First-principles data

monoclinic HfO2 (P21/c), Mg on Hf's site next to S on O's site, charge +4, at a 3-fold site of O, C1 symmetry, local vibrational mode: the 2nd highest of 2 by DFT-r2SCAN (remark: its lab check passed, but had no case like this) -> harmonic frequency shift Δω for ³⁴S relative to ³²S at the defect's sulfur site -7.4 cm-1
bare (110)-oriented Mo, band of the bend of CH bonded to two C and three Mo (mixed with the bend of CH bonded to two C, Mo and Pt; the 3rd highest in wavenumber of 4 such; 2 modes per cell) at the reacting site after the step Pt(MeCp)Me3 → Pt(MeCp)Me2* + Me*, cell covering 1.1 square nanometres by DFT-PBEsol (remark: such values missed their lab check in r2SCAN+rVV10; other bonds also changed, which the equation doesn't show; the product may have lower forms) -> intensity-weighted centroid of the harmonic frequencies 947 cm-1
clean (010) face of orthorhombic NiSi (Pnma, shortest axis b), surface Ni atom (bonded to 5 Si, and to I of the adsorbate; level with the adsorbate-free surface's top heavy atom) beside intact adsorbed SiI4, coverage = 0.89/nm2 by r2SCAN on r2SCAN+rVV10 geometries (remark: the thin slab distorts; the surface is metastable, as it has a lower form; partly dissociated, with a bond stretched by over 18%; at best metastable, as a reacted form is lower) -> Bader atomic charge q(Ni) in the electronic ground state -0.17 e, Bader charge on Ni in the core-hole state, including the charge of the hole 0.14 e
interstitial H near the interface of pseudomorphic Si on Si0.75Ge0.25(001), 2.7 Å into the Si0.75Ge0.25 from interface 1, bonded to 2 Si at charge +1, bonded to 1 Si at charge -1 by DFT-HSE06 (remark: one site in one model; shallow levels aren't counted) -> q(EF = E_VBM), Si0.75Ge0.25 1 e, stable charge state for the Fermi level at the Si0.75Ge0.25 conduction band minimum -1 e
amorphous In-Ga-O with In:Ga = 1:5, Ga atom (bonded to 5 O at 1.88 to 2.00 Å) (the higher in coupling of 2 such), defect-free quenched configuration #4 by LAK on r2SCAN geometries (remark: such values missed their lab check; a learned potential made the glass) -> C_Q(⁷¹Ga) 8.4 MHz
amorphous In-Ga oxide (In:Ga = 1:2), In atom (bonded to 6 O; 2.66 Å from the defect) at interstitial H (charge -1; as a hydroxyl; nearest metals Ga at 2.5 Å, In at 2.7 Å, Ga at 3.1 Å, In at 3.2 Å and Ga at 3.2 Å) by DFT-r2SCAN (remark: such values missed their lab check, which had only other elements; a learned potential made the glass; the structure isn't a minimum in HSE06; metals trap two of the electrons, and in HSE06 such forms are almost never as stable as charge +1; includes a lasting rearrangement of the glass) -> ¹¹⁵In C_Q -194 MHz, asymmetry ηQ of the quadrupole coupling tensor 0.84
substrate-free Hf0.5Zr0.5O2 film 6 cation layers thick, cut parallel to the (101) plane of the tetragonal P42/nmc crystal, indexed on a 3.6 × 3.6 × 5.2 Å cell, Hf and Zr in alternate planes, with 2 H2O taken up on each face, doped with 1 Ge for Hf per 45 Å² cell, dopants in the outermost cation layer at the face with the higher vacuum level before doping by r2SCAN on r2SCAN+rVV10 geometries (remark: the same calculation in r2SCAN+rVV10 missed its lab check) -> Ge segregation energy from the middle of the slab, negative values favourable -0.286 eV per Ge
deposition reaction TiF4 + 2 Si2Cl6 + 6 H2 → TiSi2 + 2 SiF2 + 12 HCl (solid TiSi2, all other species gaseous) by optB88-vdW//rev-vdW-DF2 (remark: this method missed its lab check, putting depositions too far uphill) -> ΔE_elec of reaction 11.73 eV, reaction free energy at 200 °C with each gas at 1 bar 7.85 eV, reaction free energy at 300 °C with each gas at 1 bar 7.07 eV, reaction free energy at 400 °C with each gas at 1 bar 6.30 eV
single Zr adatom at a close-packed step on vicinal W(110) by DFT-PBEsol -> energy at the lower step edge relative to the terrace -0.921 eV
reaction SiHCl3* → SiCl3* + H* on Si-terminated PtSi(011) (axes b < a < c) precovered with 15.8 Si per nm², 1.58 nm² of surface per periodic cell by RPBE//rev-vdW-DF2 (remark: the saddle has no imaginary mode on a rigid slab; the search may have missed a lower arrangement of the layer; the reactant is unbound in this method, so this means little) -> activation energy (Ea) relative to the adsorbed reactant state 1.07 eV
trigonal ditantalum carbide (P-3m1, trigonal), vacancy-mediated migration of In, substituting for Ta, as a complex with a vacant Ta site by PBEsol on r2SCAN geometries (remark: the same calculation in r2SCAN missed its lab check) -> Q at fixed vacancy concentration 2.97 eV
elementary reaction SiBr2N(CH3)2* → N(CH3)2* + SiBr2* on the Sc–Si termination of ScSi(010) (indices for a cell with c < a < b) by rev-vdW-DF2 (remark: not checked against measurements) -> ΔEr (each adsorbed species calculated separately) -0.62 eV